DFT results

DFT-HSE06 predicts that antimony-site bismuth (site 1 of 3) in Al2AsSb (#8) (1 in 8) has a DOS near EF (about ±0.4 eV) of 0.251 states/eV per atom.
WC gives a neutral H interstitial in GaAlBi2 (R3m) (28-atom cell) a DOS near EF (about ±0.4 eV) of 0.122 states/eV per atom.
TM gives Pt substituting for Nb in delta′-NbN (P63/mmc) (1 in 18) a DOS near EF (about ±0.4 eV) of 0.244 states/eV per atom.
DFT-HSE06 gives selenium-site phosphorus (site 1 of 5) in Pt4SSe5Te2 (#156) (1 in 15) a DOS near EF (about ±0.4 eV) of 0.160 states/eV per atom.
WC gives Sn3Si5Ge8 (#160) a DOS near EF (about ±0.4 eV) of 0.069 states/eV per atom.
DFT (LDA) predicts that I substituting for Te (site 2 of 2) in Sc4GeTe3 (Cmmm) (1 in 12) has a DOS near EF (about ±0.4 eV) of 0.544 states/eV per atom.
DFT-r2SCAN predicts that platinum-site palladium in half-Heusler CePtBi (1 in 8) (remark: doubtful: the cell isn't fully relaxed) has a DOS near EF (about ±0.4 eV) of 0.490 states/eV per atom, an electron spin polarization in an energy window around EF of 87.53 %, a net spin magnetization integrated over the cell of 7.968 μB and a max. atomic spin moment ms of 0.971 μB.
DFT-r2SCAN gives aluminum-site zinc (next to 8 Al and 6 Cr) in Cr4Al3 (#139) (1 in 15) (remark: doubtful) a DOS near EF (about ±0.4 eV) of 0.360 states/eV per atom, an electron spin polarization in an energy window around EF of 35.90 %, a net spin magnetization integrated over the cell of 3.912 μB and a max. atomic spin moment ms of 1.952 μB.
DFT-PBEsol predicts that a neutral Mg vacancy in MgSc2In (Cmcm) (32-atom cell) has a DOS near EF (about ±0.4 eV) of 0.869 states/eV per atom.
DFT-r2SCAN gives indium-site silver in Pd4In3 (#148) (1 in 12) a DOS near EF (about ±0.4 eV) of 0.373 states/eV per atom.
BEEF-vdW gives La3Pd4Zn4 (C2/m) a DOS near EF (about ±0.4 eV) of 0.562 states/eV per atom.
GFN1-xTB (tight binding) predicts that niobium-site hafnium (site 2 of 2) in PtTiNb2S8 (#156) (1 in 8) has a DOS near EF (about ±0.4 eV) of 0.930 states/eV per atom.
DFT-r2SCAN gives Nb4AgAu11 (#38) (middle pair) a DOS near EF (about ±0.4 eV) of 0.517 states/eV per atom and a defect pairing energy (negative when pairing is favourable) of -0.007 eV.
vdW-DF gives Rh2CuNiAl2 (Fmm2) a DOS near EF (about ±0.4 eV) of 0.652 states/eV per atom.
SCAN+rVV10 predicts that neutral interstitial hydrogen in michenerite (PdBiTe) (24-atom cell) has a DOS near EF (about ±0.4 eV) of 0.412 states/eV per atom.
DFT (LDA) predicts that a neutral Si-on-Ge antisite (site 3 of 7) in Ge7SiC4 (P3m1) (36-atom cell) has a DOS near EF (about ±0.4 eV) of 0.177 states/eV per atom.
r2SCAN+rVV10 predicts that a neutral tin-site vacancy (next to 1 Ni, 4 Pd and 4 Sn) in Pd3NiSn6 (#14) (40-atom cell) has a DOS near EF (about ±0.4 eV) of 0.418 states/eV per atom.
DFT-PBEsol gives selenium-site tellurium in Ti3NSe (#63) (1 in 6) a DOS near EF (about ±0.4 eV) of 0.647 states/eV per atom.
TASK predicts that a neutral Sc vacancy in Sc2IrAl (Fm-3m) (32-atom cell) has a DOS near EF (about ±0.4 eV) of 0.444 states/eV per atom.
DFT-HSE06 gives In substituting for Ag in AgCu7 (Cmmm) (1 in 4) a DOS near EF (about ±0.4 eV) of 0.231 states/eV per atom.
OFR2 gives Fe2NiGa inverse Heusler alloy a DOS near EF (about ±0.4 eV) of 0.541 states/eV per atom, an electron spin polarization in an energy window around EF of -14.11 % and a max. atomic spin moment ms of 2.647 μB.
DFT (LDA) gives a neutral Ge-on-Sn antisite in Sn2Ge3 (I41) (30-atom cell) a DOS near EF (about ±0.4 eV) of 0.066 states/eV per atom.
DFT-r2SCAN predicts that neutral interstitial oxygen in ScZr2ZnN (#123) (30-atom cell) has a DOS near EF (about ±0.4 eV) of 0.501 states/eV per atom.
r2SCAN+SOC predicts that neutral antisite palladium on the silver sublattice in PdAgF4 (#14) (24-atom cell) has a DOS near EF (about ±0.4 eV) of 0.381 states/eV per atom.